When the gas-phase silylation TiCl4 + Si2H6 → Ti(SiH3)Cl3 + SiH3Cl is calculated with ωB97X-D3(BJ), the length of the newly formed Ti–Si bond in the first product is 2.51 Å, the Mayer bond order between the newly bonded Ti and Si atoms in the first product is 0.97, the Hirshfeld charge q(Ti) in the first product is 0.35 e, the r(Si–Cl) for the bond formed in the second product is 2.05 Å, the MBO of the newly formed Si–Cl bond in product 2 is 1.13 and the Hirshfeld charge at the Si center of the second product is 0.34 e.
When the gas-phase silylation Ti(N(CH3)2)3Cp + SiH4 → Ti(N(CH3)2)3(SiH3) + CpH is calculated with ωB97X-D3(BJ), the length of the newly formed Ti–Si bond in the first product is 2.58 Å, the Mayer bond order between the newly bonded Ti and Si atoms in the first product is 0.87, the Hirshfeld charge q(Ti) in the first product is 0.40 e, the r(H–C) for the bond formed in the second product is 1.11 Å and the MBO of the newly formed H–C bond in product 2 is 0.92.
When the silyl-transfer reaction TiCl$_{4}$ + SiHCl$_{3}$ → Ti(SiCl$_{3}$)Cl$_{3}$ + HCl in the gas phase is calculated with ωB97X-D3(BJ), the length of the newly formed Ti–Si bond in the first product is 2.50 Å, the Mayer bond order between the newly bonded Ti and Si atoms in the first product is 0.92, the Hirshfeld charge q(Ti) in the first product is 0.35 e, the r(H–Cl) for the bond formed in the second product is 1.28 Å and the MBO of the newly formed H–Cl bond in product 2 is 0.99.
When gaseous Ti(SiH3)(OMe)3⁻ (doublet, anion of: trimethoxo(silyl)titanium) is calculated with ωB97X-D3(BJ), the R_Ti–Si is 2.635 Å, the min. Ti-O distance (centre to ligand) is 1.877 Å, the longest Ti–O distance from the central atom to a ligand is 1.909 Å, the smallest O–Ti–O bond angle is 108 °, the largest O–Ti–O bond angle is 122 ° and the min ∠O-Ti-Si is 102 °.
When gaseous Ti(SiCl3)(NMe2)3 is calculated with PBE0-D3(BJ), the R(Ti-Si), central atom-ligand is 2.587 Å, the R(Ti-N), central atom-ligand is 1.871 Å, the central Ti atomic charge from intrinsic atomic orbitals is 1.15 e and the Bader charge of the central Ti atom is 1.95 e.
We ran ωB97X-D3(BJ) on the gas-phase silylation TiBr4 + SiH2Cl2 → Ti(SiHCl2)Br3 + HBr and found that its length of the newly formed Ti–Si bond in the first product is 2.50 Å, its Mayer bond order between the newly bonded Ti and Si atoms in the first product is 0.92, its Hirshfeld charge q(Ti) in the first product is 0.27 e, its r(H–Br) for the bond formed in the second product is 1.42 Å and its MBO of the newly formed H–Br bond in product 2 is 0.99.